r2SCAN meta-GGA gives the (001) surface plane of MoAl₂ (Cmcm) (t_film = 9.2 Å) a surface energy of 2.4 J/m².